Crystal; Symmetry; System; Functional; Remark; Result
tetragonal WSi₂; I4/mmm; Os_{Si} defect; optB86b-vdW on r²SCAN geometries; "not checked against measurements; may not be converged with the cell's size"; solution energy of Os relative to bulk Os and bulk Si 3.55 eV
surface step MoOCl₃* + Si* → MoOCl₂* + SiCl* on an Mo(110) slab carrying 10.7 preadsorbed Si atoms per nm²; -; 1.12 nm² of surface per periodic cell; rev-vdW-DF2; the surface itself rearranges; "molybdenum-chlorine distance in the activated complex (bond being broken) 2.49 Å; Cl-Si bond length in the transition state (forming bond) 2.75 Å; ν‡ (magnitude of the imaginary frequency, fixed slab) 43 1/cm; q_Bader(ads) at the TS -1.29 e; ZPE correction to the forward barrier 0.00 eV"
α-cristobalite SiO2(101) with 4.9 NH2 per nm²; -; reaction N-H* + GaMe3 → N-GaMe2* + CH4 (first ligand exchange), 1.63 nm² cell; r²SCAN+rVV10; "this method missed its lab check on barriers; the surface is metastable, as it has a lower form"; "activation energy from the adsorbed state 1.35 eV; transition state energy ETS referenced to the non-interacting reactants 0.23 eV; E(TS) − E(adsorbed products) 1.60 eV"
hexagonal NbSi₂; P6₂22; vacancy-mediated migration of Pt, substitutional on the Si site, paired with V_Si; r2SCAN; this method missed its lab check; Q at fixed vacancy concentration 0.56 eV
amorphous HfO₂ surface with 6.7 OH groups per nm²; -; "band of the O-H stretch of hydrogen-bonded OH bonded to two Hf (the lower in wavenumber of 2 such; one mode per cell) at the reacting site after the step O-H* + MoO2Cl2 → O-MoO2Cl* + HCl, cell covering 1.2 square nanometres"; PBEsol; "not checked against measurements; one small patch, and a learned potential made the glass; the product may have lower forms"; infrared intensity I⊥ (per cell, field perpendicular to the surface plane) 130 km/mol
reaction SiHCl3* → SiCl3* + H* on Si-terminated MnP-type RhSi(011) (axes b < a < c) precovered with 3.8 CH2CHCH2 per nm²; -; 1.58 nm² of surface per periodic cell; harmonic transition-state theory on r²SCAN+rVV10//rev-vdW-DF2; "the same calculation in rev-vdW-DF2 missed its lab check on clean surfaces' barriers; the layer has a lower arrangement that the search missed; the layer rearranges into a higher form than its reference, and a lower one may exist; any barrier to entering the layer is left out; may be too fast, as any rise to the separated fragments isn't counted; further bonds break past the saddle"; log10 of the reactive sticking coefficient at 300 °C, neglecting site blocking by the layer -4.7
a regular Hf-O bond near the interface of HfO2 on Ge(001); -; 1.8 Å into the amorphous HfO2 from interface 1, the upper (001) face of Ge against HfO2, total charge 0, reaction: among the atoms of Hf-O + H2O, a step that breaks Ge-Ge, O-Hf, O-Hf, Hf-O and O-H and forms Ge-O, Hf-O, Hf-O and O-H; HISS; "one path at one site in one model; an end point may not be fully relaxed; not checked against measurements"; formation energy of the final state from the neutral site and gas-phase H₂O -1.47 eV
CH₃CH₂I* → C₂H₅* + I* on Ir(111) already carrying 2.9 × 10¹⁴ PF₃/cm²; -; 1.03 nm² of surface per periodic cell; rev-vdW-DF2; "this method missed its lab check on clean surfaces' barriers; any barrier to entering the layer is left out"; transition-state energy referenced to the vapour-phase reactant -0.59 eV
wurtzite ZnO; P63mc; Cu on Zn's site next to Na on Zn's site, in its lowest form at each charge; DD-r²SCAN; not checked against measurements; "algebraically smallest eigenvalue of Pij, the elastic dipole tensor, in the 0 charge state (positive if the crystal expands) 3.3 eV; middle principal value of the elastic dipole tensor Pij at q = 0 (positive = expands the crystal) 3.3 eV; P1 in the 0 charge state (elastic dipole principal values ordered P1 ≥ P2 ≥ P3, positive for dilatation of the crystal) 5.6 eV"
β-Si₃N₄ (0001) surface without adsorbates; -; "C atom (bonded to 3 H and C; 4.3 Å above the adsorbate-free surface's top heavy atom; one of 2 alike) of intact adsorbed SiH3(NiPr2), adsorbed at a surface density of 0.67 × 10¹⁴ per cm²"; PBEsol ΔSCF on r²SCAN+rVV10 geometries; "its lab check passed, but had no case like this; the surface is metastable, as it has a lower form; at best metastable, as a reacted form is lower"; C 1s binding energy (referenced to the vacuum level of the adsorbate-free surface, calibrated to one measured line) 291.19 eV
gaseous TaMeCl3; -; name: trichloro(methyl)tantalum; G0W0@ωB97X-D3(BJ)//ωB97X-D3(BJ); not checked against measurements; "ionisation energy of occupied level 1, counted from the highest, degenerate levels grouped 7.2 eV; ionisation energy of occupied level 2, counted from the highest, degenerate levels grouped 11.1 eV; ionisation energy of occupied level 3, counted from the highest, degenerate levels grouped 11.9 eV; ionisation energy of occupied level 4, counted from the highest, degenerate levels grouped 12.3 eV; ionisation energy of occupied level 5, counted from the highest, degenerate levels grouped 12.6 eV; ionisation energy of occupied level 6, counted from the highest, degenerate levels grouped 12.9 eV"
amorphous In-Zn oxide (In:Zn = 1:3); -; "O atom (bonded to 3 Zn; to 4 Zn without the defect; 3.19 Å from the defect) at an O vacancy holding two H (charge 0; as two H on metals; the missing O was bonded to 4 Zn; nearest metals Zn at 1.7 Å, Zn at 2.0 Å, Zn at 2.5 Å, Zn at 3.1 Å and Zn at 3.4 Å)"; LAK on r²SCAN geometries; "such values missed their lab check; a learned potential made the glass; includes a lasting rearrangement of the glass"; ¹⁷O NMR quadrupolar coupling parameter C_Q 4.64 MHz